Formula & Space group & Theory & Remark & Result \\
\hline
tetragonal MnU2O2Se3 & #139 & HSE06 & - & calculated band gap 0.00 eV \\
rhombohedral Na4PaU3N8 & #166 & r²SCAN & - & mean Na Bader volume 9.1 Å^3; mean Pa Bader volume 17.4 Å^3; mean U Bader volume 17.1 Å^3; mean N Bader volume 17.2 Å^3 \\
tetragonal Sr2Pd4AuGa3 & #115 & r²SCAN & - & atomic volume 20.3 Å³ per atom \\
triclinic C26H14F4I2N6 & #2 & r2SCAN+rVV10 & - & second-order elastic constant C44 8.3 GPa; second-order elastic constant C55 10.0 GPa; second-order elastic constant C66 6.5 GPa; second-order elastic constant C14 2.0 GPa; second-order elastic constant C15 -9.2 GPa; second-order elastic constant C16 -3.6 GPa \\
tetragonal CaNiRhGa2 & #119 & r²SCAN & - & bulk resistivity times mean free path along the axis where the product is largest 16.1 ×10⁻¹⁶ Ω m² \\
ScIr2Si2 & P4/nmm & r²SCAN & - & Sc 3d projected DOS at the Fermi level (states/eV per Sc atom) 0.77; Ir 5d projected DOS at the Fermi level (states/eV per Ir atom) 0.31; Si 3p projected DOS at the Fermi level (states/eV per Si atom) 0.28 \\
trigonal Ru2Pt & #164 & r²SCAN & - & R(450 nm) 74 %; R(550 nm) 79 %; R(633 nm) 81 %; R(650 nm) 81 % \\
Sc4Pt2Au & R-3m & r²SCAN & - & modulus of rigidity (G) 27.4 GPa; modulus of elasticity in tension 75.9 GPa; Poisson's ratio (μ) 0.39; crystal density 9.10 g/cm³; bulk modulus −V(∂P/∂V) 113 GPa; universal anisotropy index (5G_V/GR + KV/KR − 6) 1.6 \\
orthorhombic LaNiCuIn5 & #44 & r²SCAN & - & width of the photon-energy range with hyperbolic dispersion 0.00 eV; interband ε2 averaged over 800–2500 nm 40 \\
NH4NaSO4·2H2O & P212121 & r2SCAN+rVV10 & - & size of the N NMR quadrupolar coupling CQ 0.065 MHz; highest NQR transition frequency for N 0.062 MHz; electric field gradient (EFG) Vzz at sulfur nuclei -1.14 ×10²¹ V/m²; EFG asymmetry (S) 0.65; size of the S NMR quadrupolar coupling CQ 1.91 MHz; highest NQR transition frequency for S 1.02 MHz \\
PrMnSi2 & Cmcm & r²SCAN & metallic, and in good metals electrons carry most of the heat & ratio of bulk modulus to shear modulus 1.25; speed of sound (longitudinal) 5.58 km s⁻¹; vt 3.48 km s⁻¹; average sound speed v_avg 3.83 km s⁻¹; Debye temperature θD 428 K; κL,min 0.98 W/(m K) \\
Ba4Bi3NiO12 & Im-3m & r2SCAN+U & - & number of 5p electrons per barium atom in filled states 5.9; occupied Ba 5p band center relative to the Fermi level -12.19 eV; number of 6s electrons per bismuth atom in filled states 1.1; occupied Bi 6s band center relative to the Fermi level -9.79 eV; number of 6p electrons per bismuth atom in filled states 1.1; occupied Bi 6p band center relative to the Fermi level -5.47 eV \\
orthorhombic Sc2IrCuIn4 & #38 & r²SCAN & - & width of the photon-energy range with hyperbolic dispersion 0.00 eV; interband ε2 averaged over 800–2500 nm 35 \\
orthorhombic SrMgSn2 & #62 & r²SCAN & - & total DOS at the Fermi energy calculated with SOC 0.19 per eV per atom \\
Ba2NpSnS6 & P21/c & HSE06 & - & calculated minimum vertical gap between the valence and conduction bands 1.96 eV \\
BaCu3V2O8(OH)2 & C2/m & r²SCAN & - & net magnetic moment μ 0.00 Bohr magnetons per atom \\
tetragonal YRuGa5 & #123 & r²SCAN & - & plasma frequency 4.87 eV; root-mean-square Fermi velocity 7.28 ×10⁵ m/s; resistivity–mean free path product (ρλ) 15.5 ×10⁻¹⁶ Ω m²; lowest Drude plasma frequency 4.49 eV; largest intraband plasma frequency 5.05 eV; ρ × λ (best axis) 14.1 ×10⁻¹⁶ Ω m² \\
trigonal CsAsTeO6 & #149 & r²SCAN & - & density of states effective mass for electrons 0.56 m0; conduction-band effective DOS at 300 K 1.1e+19 per cm³; energy distance from the lowest conduction band to the next 2.20 eV; effective mass of a hole (m*h) 6.0 m0; mh* (DOS) 7.1 m0; effective density of states at the valence band edge at 300 K 4.8e+20 per cm³ \\
ScCo6Sn6 & P6/mmm & r²SCAN & - & first-neighbor distance r(Co–Sn) 2.62 Å; first-neighbor distance r(Sc–Sn) 2.84 Å \\
monoclinic KLu(CO3)2 & #15 & HSE06 & - & calculated band gap 6.44 eV \\
monoclinic Tl2Np2PuS6 & #12 & r2SCAN+rVV10 & - & number of 6d electrons per plutonium atom in filled states 2.2; number of 5f electrons per plutonium atom in filled states 5.2; occupied Pu 5f band center relative to the Fermi level -1.41 eV; number of 3p electrons per sulfur atom in filled states 4.5; occupied S 3p band center relative to the Fermi level -2.98 eV \\
Ni3In2Sn & P6/mmm & r²SCAN & - & second-order elastic constant C11 201 GPa; second-order elastic constant C12 112 GPa; second-order elastic constant C13 64.2 GPa; second-order elastic constant C33 214 GPa; second-order elastic constant C44 51.0 GPa \\
tetragonal La5InGe2 & #140 & r²SCAN & - & local magnetic moment on In -0.05 μB; local magnetic moment on Ge -0.04 μB \\
triclinic C12H14O4S3 & #2 & r2SCAN+rVV10 & - & formation enthalpy -0.24 eV/atom \\
trigonal CaPbCoF6 & #163 & r2SCAN+U shifted to the HSE06 gap & - & energy at which direct absorption first reaches 1 per micrometre 5.80 eV; calculated absorption onset energy minus bandgap 0.66 eV; energy at which direct absorption first reaches 10 per micrometre 6.59 eV; optical absorption coefficient for vertical transitions at a wavelength of 589 nm 0.00 per μm; η_max of an ideal 0.5 μm thick solar cell (direct transitions only) 0.0 % \\
monoclinic BaMo3O10 & #14 & r²SCAN & - & pressure derivative of the band gap -5.9 meV/GPa; calculated volumetric deformation potential of the energy gap 0.25 eV; calculated volume deformation potential of the minimum direct band gap -0.21 eV; bulk modulus −V(∂P/∂V) 42.7 GPa \\
K2PmScSe4 & P2/m & r2SCAN+rVV10 & 4f levels left out & energy above the ground-state hull 22 meV atom⁻¹; crystal density 4.34 g/cm³ \\
orthorhombic Ni3PdN & #65 & r²SCAN & - & mean Ni Bader volume 9.9 Å^3; mean Pd Bader volume 16.2 Å^3; mean N Bader volume 7.6 Å^3 \\
tetragonal La2Ni4ZnAs3 & #115 & r²SCAN & - & first-neighbor distance r(Ni–As) 2.39 Å; first-neighbor distance r(Ni–Zn) 2.40 Å; first-neighbor distance r(La–Ni) 3.15 Å \\
rhombohedral K3U3GeS8 & #166 & r2SCAN+rVV10 & - & formation enthalpy -1.56 eV/atom \\
monoclinic Al9Si2O16(BO3) & #8 & r²SCAN & - & number of 2p electrons per oxygen atom in filled states 5.2; occupied O 2p band centre relative to the VBM -2.91 eV \\
rhombohedral K2MnSnBr6 & #148 & r2SCAN+U+rVV10 & - & hole eff. mass (ab plane) 1.7 m0; hole effective mass along [001] 1.6 m0 \\